First-principles data

compound  symmetry  system  method  result
K3ZnPH2  R3m  start: HSE06  GW (G0W0@HSE06)  computed energy band gap 2.81 eV
TiWFe2B2  P-62m  non-spin-polarized  r²SCAN  bulk elastic modulus 279 GPa
YB3O6  Ibam  -  r²SCAN  net spin moment 0.00 Bohr magnetons per atom
ScMnBi2  P-3m1  -  r²SCAN  largest site-resolved magnetic moment 4.18 μB; J_s 0.46 T; Fermi-level spin polarization magnitude 80 %; energy gain of the FM state over the most stable alternative spin configuration 72 meV per magnetic atom
Na6HfO5  I4mm  -  HSE06  ΔH_f -1.93 eV/atom
Sc3Fe2Si3  Cmcm  -  PBEsol  density ρ 4.49 g/cm³; DOS at E_F 0.47 per eV per atom
Li2Be(CO3)2  P1  -  HSE06  computed minimum direct energy gap 6.77 eV
MgZnBe2Se4  I-4  -  r2SCANh  computed minimum direct energy gap 3.75 eV; density ρ 4.28 g/cm³; decomposition energy ΔE_d (compound minus competing phases) 33 meV/atom
C10H10O2S2  P-1  -  r2SCAN+D4  ΔH_f -0.14 eV/atom
KRhF7  R3  -  r²SCAN  average volume per atom 15.1 Å³/atom
LuSF  R-3m  -  HSE06  computed minimum direct energy gap 4.46 eV
SrPdTe  P63/mmc  -  PBE  computed energy band gap 0.00 eV
ScTaOs2  Fm-3m  -  PBE  average volume per atom 16.3 Å³/atom
ZnSO4  I-4  gap: HSE06, wavelength: 589, thickness: 500  r2SCAN with independent particles and HSE06's gap  polarization anisotropy of the absorption onset 0.03 eV; α(589 nm) 0.00 per μm; electronic contribution to the relative permittivity at the independent-particle level 2.35; Abbe value 74.6
GdCo2Ni3  P6/mmm  -  r²SCAN  largest site-resolved magnetic moment 7.17 μB; J_s 0.39 T; Fermi-level spin polarization magnitude 79 %; energy gain of the FM state over the most stable alternative spin configuration -27 meV per magnetic atom
RbLuF4  P21/m  -  PBEsol, at 300 K with vibrations  vibrationally corrected PBEsol equilibrium volume at room temperature 14.58 Å³/atom
LiCr5Se8  C2/m  -  r²SCAN  ΔH_f -0.87 eV/atom
NiGeTe  Pc  no spin  r²SCAN  average volume per atom 18.7 Å³/atom
Mg3Ti4V2N9  I41/a  non-spin-polarized  r²SCAN  ΔH_f -1.52 eV/atom
NaInSe2  I4/mcm  element: Na  PBEsol, harmonic  PBEsol frequency of the lowest zone-center optical mode (imaginary given as negative) 54 cm^-1; highest Γ-point phonon frequency without LO-TO splitting (PBEsol) 235 cm^-1; lowest phonon frequency at cell-doubling q-points (PBEsol, negative if imaginary) 33 cm^-1; GGA-PBEsol frequency of the leading phonon instability (negative, 0 if absent) 0 cm^-1; ω_max (PBEsol phonons) 238 cm^-1; average phonon wavenumber in GGA-PBEsol 117 cm^-1
TlAg5Se3  P4/nbm  -  HSE06  computed minimum direct energy gap 0.58 eV
Na3FeO4  C2/c  -  r2SCAN+U  largest site-resolved magnetic moment 2.69 μB; J_s 0.00 T; energy gain of the FM state over the most stable alternative spin configuration -22 meV per magnetic atom
BaV3S6I2  P321  -  r2SCAN, from the elastic constants  polycrystalline longitudinal sound velocity 2.98 km/s; polycrystalline transverse sound velocity 1.66 km/s; elastic Debye temperature 92 K
CoZrBr6  P21  -  r2SCAN+U  ΔH_f -1.25 eV/atom
LiPd2F5  I41/amd  -  r²SCAN  max. AM spin splitting 0.27 eV; average AM spin splitting 0.056 eV; energy by which the lowest altermagnetic ordering is favored over its best non-AM competitor 12.8 meV per magnetic atom
SrCuCrF7  C2/c  -  r²SCAN  computed minimum direct energy gap 1.25 eV
Mn2TaAs2F3  Cm  -  r2SCAN+rVV10  density ρ 6.35 g/cm³; decomposition energy ΔE_d (compound minus competing phases) 273 meV/atom; cohesive energy E_c 4.61 eV/atom
RbBa2F5  C2/c  -  r²SCAN  ΔH_f -3.78 eV/atom
LiTl4Cl5  P4/m  -  r²SCAN  average volume per atom 27.5 Å³/atom
SrSnS3  Pnma  -  r²SCAN  density ρ 4.37 g/cm³; decomposition energy ΔE_d (compound minus competing phases) 4 meV/atom; cohesive energy E_c 4.08 eV/atom
LiZnBO3  C2221  -  r²SCAN  average volume per atom 8.6 Å³/atom
Rb2OsTaO6  Imma  -  r2SCAN+rVV10  net spin moment 0.00 Bohr magnetons per atom